## substitutional W on an Zn site with added H near the amorphous Al₂O₃/amorphous InGaZn₄O₇ interface, d_int = 6.9 Å (in a-InGaZn₄O₇, from interface #1)
HISS results
remark: one site in one model; a lower state of another sort isn't counted; not checked against measurements
binding energy (positive if bound) relative to a free H atom (Fermi level at the CBM of amorphous InGaZn4O7): 2.25 eV

## Si-I, Zn_Si–Se_Si, lowest formation energy configuration for each q
r²SCAN results
relaxation volume (charge 0): 5.8 Å³
slope of the formation energy with tensile biaxial strain in the (001) plane (charge 0): -44 meV/%
slope of the formation energy with tensile strain under uniaxial stress along [110] (charge 0, minimum over orientations): -24 meV/%
slope of the formation energy with tensile strain under uniaxial stress along [110] (charge 0, maximum over orientations): -18 meV/%